{"compound": "Al₂AgCuCo₄", "space_group": "Cmmm", "system": "(001) in-plane biaxial strain of +4.5%, no out-of-plane cell relaxation", "method": "HISS", "remark": "doubtful: the run may have ended in a false, metastable or unconverged electronic or spin state", "density of states within about 0.2 eV of the Fermi energy [states/eV per atom]": 0.301, "spin polarization around the Fermi energy [%]": -9.71, "highest spin moment of any atom [μB]": 1.995, "E(ε) − E(0) [meV/atom]": 204.5, "mean in-plane normal stress in the tension-positive convention [GPa]": 8.693}
{"compound": "Si5C3", "space_group": "R3m", "system": "+2% uniaxial strain along [0001]", "method": "WC", "density of states within about 0.2 eV of the Fermi energy [states/eV per atom]": 0.176}
{"compound": "IrCrTe", "space_group": "Cmcm", "method": "optB88-vdW", "density of states within about 0.2 eV of the Fermi energy [states/eV per atom]": 0.411}
{"compound": "CuAl₂Mo", "space_group": "Pmmm", "method": "HSE06 hybrid DFT", "density of states within about 0.2 eV of the Fermi energy [states/eV per atom]": 0.393, "mean Fermi speed [10⁵ m/s]": 6.553}